Calculated properties

compound  symmetry  method  result
U3TiSb5  P63/mcm  DFT-r2SCAN  computed bandgap energy 0.00 eV
AlNi4O8  P-1  r2SCAN+U  average volume per atom 9.9 Å³/atom
YPbF5  P2_1/m  r2SCAN+rVV10  computed bandgap energy 5.50 eV
Pd2FeNaO6  C2/m  r2SCAN+U  average volume per atom 12.4 Å³/atom
ordered Rb0.5K1.5NiC2  P-3m1  DFT-HSE06  computed smallest direct band-gap energy Eg,dir 1.06 eV
PtMgEu  Pnma  DFT-r2SCAN  formation enthalpy -0.88 eV/atom
Sc2FeH2  I4/mmm  DFT-r2SCAN  density ρ 3.94 g/cm3; energy relative to competing phases 156 meV/atom; energy of cohesion 3.82 eV/atom; N(EF) 0.73 per eV per atom
ilmenite-type MgSnO3  R-3  DFT-HSE06  computed smallest direct band-gap energy Eg,dir 4.83 eV; density ρ 5.64 g/cm3
half-Heusler PtLuSb  F-43m  r2SCAN+rVV10  density ρ 12.08 g/cm3; energy relative to competing phases -207 meV/atom; energy of cohesion 5.80 eV/atom
Gd2SbAs  R-3m  r2SCAN+rVV10  largest local moment 7.05 μ_B; saturation magnetisation μ_0M_s 0.00 T; abs((N_↑ − N_↓)/(N_↑ + N_↓)) at EF 0.0 %; lowest energy among non-FM spin configurations, referenced to FM -7 meV per magnetic atom
Ag2GeTe3  Imm2  r2SCAN+rVV10  total magnetic moment per atom 0.00 μ_B/atom
WBaF6  C2/m  r2SCAN+U  density ρ 5.98 g/cm3
MoCuCs2F6  Fm-3m  r2SCAN+U  computed bandgap energy 2.06 eV
HgRbF3  C2/m  r2SCAN+rVV10  formation enthalpy -2.12 eV/atom
SnPdTh  R3m  DFT-r2SCAN  computed bandgap energy 0.00 eV
LaIr2SnSi  P4/nmm  DFT-r2SCAN  bulk modulus 159 GPa
NiMn2TeO6  P21/c  r2SCAN+U  density ρ 6.03 g/cm3
TlFr4IBr4  R3m  r2SCAN+rVV10  total magnetic moment per atom 0.00 μ_B/atom
BiGaO3  Pc  HSE06+D3  formation enthalpy -1.59 eV/atom
CrMoI6  R3  r2SCAN+rVV10  formation enthalpy -0.51 eV/atom
Fe2VO5  C2/c  DFT-HSE06  computed smallest direct band-gap energy Eg,dir 1.50 eV; density ρ 4.13 g/cm3
YIr4B4  P42/n  DFT-r2SCAN  density ρ 13.07 g/cm3; energy relative to competing phases -22 meV/atom; energy of cohesion 7.00 eV/atom; N(EF) 0.24 per eV per atom
D022 VAl3  I4/mmm  DFT-PBE  density ρ 3.71 g/cm3; energy relative to competing phases -94 meV/atom; energy of cohesion 4.21 eV/atom; N(EF) 0.22 per eV per atom
MoBa5Si2O12  C2  DFT-HSE06  computed bandgap energy 4.05 eV